compound & symmetry & theory & result \\
\hline
HfMnC & P$\bar{6}$2m, no. 189 & r2SCAN & computed E$_g$^SOC 0.00 eV \\
Sr6As2PN & P21/c & r²SCAN+rVV10 & nitrogen electric field gradient (V$_{zz}$) 1.15 ×10²¹ V/m²; asymmetry parameter η of the N EFG tensor 0.77; magnitude of C$_Q$(N) 0.568 MHz; frequency of the uppermost N NQR line 0.535 MHz \\
Ag$_5$MnSe$_5$ & C2/m, no. 12 & r2SCAN & Fermi-level DOS projected onto Ag 4d orbitals (per eV per Ag atom) 0.15; Fermi-level DOS projected onto Mn 3d orbitals (per eV per Mn atom) 0.25; Fermi-level DOS projected onto Se 4p orbitals (per eV per Se atom) 0.54 \\
Zr2(PO4)2(SeO4) & Cc & r2SCAN & avg. Bader vol. (Zr) 10.1 Å³; avg. Bader vol. (P) 2.8 Å³; avg. Bader vol. (Se) 8.1 Å³; avg. Bader vol. (O) 17.3 Å³ \\
KNaLiPS4 & I-4 & r2SCAN & atomic volume 22.9 Å3/atom \\
CdH$_2$SBr$_2$ & Cmc2$_1$, no. 36 & r²SCAN+rVV10 & nearest-neighbour bond length d(H–S) 1.36 Å; nearest-neighbour bond length d(Cd–S) 2.62 Å; nearest-neighbour bond length d(H–Br) 2.64 Å \\
K3Pb2US6 & C2/m & r²SCAN+rVV10 & site-projected magnetic moment of U 1.21 μB \\
Mo2TeSeS2 & P3m1 & r²SCAN+rVV10 & DOS(E$_F$) 0.068 per eV per atom \\
Ba$_2$MnTiS$_6$ & R$\bar{3}$m, no. 166 & r2SCAN & avg. Bader vol. (Ba) 26.0 Å³; avg. Bader vol. (Mn) 9.0 Å³; avg. Bader vol. (Ti) 8.8 Å³; avg. Bader vol. (S) 25.8 Å³ \\
ordered Zr$_{0.5}$Ti$_{1.5}$C & P$\bar{3}$m1, no. 164 & r2SCAN & average Bader charge of Zr 1.04 e; average Bader charge of Ti 1.08 e; average Bader charge of C -2.15 e \\
Ba$_2$ZnAs$_2$ & Ibam, no. 72 & r²SCAN+rVV10 shifted to the HSE06 gap & computed absorption onset energy minus bandgap 0.23 eV; photon energy hν at the 10 per micron onset of direct absorption 2.18 eV; direct absorption coefficient at 589 nm 8.1 per μm; theoretical maximum power conversion efficiency of a 0.5 μm thick solar cell from direct absorption 26.4 % \\
ordered Na$_{0.5}$Li$_{0.5}$SnS$_2$ & Fmm2, no. 42 & r2SCAN & volume-normalized absorption cross section of a small nanosphere in water (400–700 nm) 17 μm²/μm³; volume-normalized absorption cross section of a small nanosphere in water (700–1350 nm) 3.1 μm²/μm³ \\